{"formula": "HfO2(-111) (monoclinic, clean surface)", "case": "one impact of a neutral 25 eV Ne atom, incident along the normal, aimed at a point 0.1 Å from the highest Hf atom, on a line that passes 1.69 Å from O at the top and 0.10 Å from Hf 0.9 Å below the top, slab at 0 K", "xc": "r²SCAN molecular dynamics", "remark": "one trajectory, not a mean", "depth of the lowest point of the Ne trajectory below the topmost target atom (negative above it) [Å]": -0.38, "closest-approach distance r_min of the projectile to any hafnium atom [Å]": 1.31, "closest-approach distance r_min of the projectile to any oxygen atom [Å]": 1.85, "maximum O recoil energy in the slab [eV]": 0.81, "maximum Hf recoil energy in the slab [eV]": 7.65}